First-principles data

Crystal; System; Functional; Remark; Result
low-density a-InGaZnO₄ model with ρ = 4.75 g·cm⁻³; hydroxyl's O at interstitial H (charge +1); r2SCAN with a full core hole; "such values missed their lab check; a learned potential made the glass; some sites aren't minima in HSE06; some sites include a lasting rearrangement of the glass"; "O K-edge XAS centroid (528–548 eV, 1 eV broadening, calibrated to the measured ZnO peak, averaged over 33 sites) 539.23 eV; lowest O K-edge XAS centroid among 33 sites (528–548 eV window, 1 eV broadening, aligned to the experimental peak of ZnO) 538.65 eV; O K-edge absorption centroid (528–548 eV, 1 eV broadening, calibrated to the measured ZnO peak, maximum over 33 sites) 539.72 eV; 1-sigma spread of the intensity-weighted mean energy of the O K-edge absorption over 33 sites 0.27 eV; center of gravity of the O K-edge absorption between 528 and 548 eV, averaged over the 4 sites with 1 Ga and 1 Zn nearest neighbors (1 eV broadening, calibrated against the experimental ZnO peak) 539.31 eV; site-averaged O K-edge XANES centroid for O coordinated by 2 In (4 sites, range 528–548 eV, broadening 1 eV, aligned to the experimental ZnO peak) 539.05 eV"
amorphous In-Ga-Zn oxide (In:Ga:Zn = 1:4:1); O atom (of those within 4 Å) whose 1s level changes most at an O vacancy (charge +2); r2SCAN with half a core hole; "such values missed their lab check; a learned potential made the glass; most sites include a lasting rearrangement of the glass"; "center of gravity of the O K-edge absorption between 528 and 548 eV, averaged over the 5 sites with 1 In and 2 Ga nearest neighbors (1 eV broadening, calibrated against the experimental ZnO peak) 538.94 eV; mean O K-edge centroid energy for O bonded to 1 In, 1 Ga and 1 Zn (3 sites, 528–548 eV window, 1 eV broadening, calibrated against the experimental ZnO peak) 538.75 eV; O K-edge XANES onset energy shift with respect to the same atom in the defect-free host, 34-site average -0.20 eV; shift in the O K-edge onset energy relative to the same atom in the defect-free structure, lowest value among 34 sites -1.32 eV; shift of the O K-edge absorption threshold with respect to the same atom in the absence of the defect, maximum across 34 sites 0.49 eV; O K-edge NEXAFS onset shift scatter (1σ, N = 34 sites) 0.48 eV"
amorphous oxide with a metal composition of In:Ga:Zn = 1:3:6; random O atom, no defects introduced; r2SCAN with a full core hole; "such values missed their lab check; a learned potential made the glass"; "mean O K-edge centroid energy for O bonded to 1 In, 1 Ga and 2 Zn (7 sites, 528–548 eV window, 1 eV broadening, calibrated against the experimental ZnO peak) 538.56 eV; center of gravity of the O K-edge absorption between 528 and 548 eV, averaged over the 3 sites with 1 In and 2 Zn nearest neighbors (1 eV broadening, calibrated against the experimental ZnO peak) 538.30 eV; center of gravity of the O K-edge absorption between 528 and 548 eV, averaged over the 6 sites with 1 In and 3 Zn nearest neighbors (1 eV broadening, calibrated against the experimental ZnO peak) 538.65 eV; site-averaged O K-edge XANES centroid for O coordinated by 4 Zn (3 sites, range 528–548 eV, broadening 1 eV, aligned to the experimental ZnO peak) 538.61 eV"
amorphous oxide with a metal composition of In:Ga:Zn = 2:2:1; random O atom, no defects introduced; LAK with a full core hole on r2SCAN geometries; "such values missed their lab check; a learned potential made the glass"; "O K-edge XAS centroid (528–548 eV, 1 eV broadening, calibrated to the measured ZnO peak, averaged over 64 sites) 538.45 eV; lowest O K-edge XAS centroid among 64 sites (528–548 eV window, 1 eV broadening, aligned to the experimental peak of ZnO) 537.94 eV; O K-edge absorption centroid (528–548 eV, 1 eV broadening, calibrated to the measured ZnO peak, maximum over 64 sites) 539.16 eV; 1-sigma spread of the intensity-weighted mean energy of the O K-edge absorption over 64 sites 0.26 eV; center of gravity of the O K-edge absorption between 528 and 548 eV, averaged over the 11 sites with 2 In and 1 Ga nearest neighbors (1 eV broadening, calibrated against the experimental ZnO peak) 538.32 eV; mean O K-edge centroid energy for O bonded to 2 In, 1 Ga and 1 Zn (5 sites, 528–548 eV window, 1 eV broadening, calibrated against the experimental ZnO peak) 538.57 eV"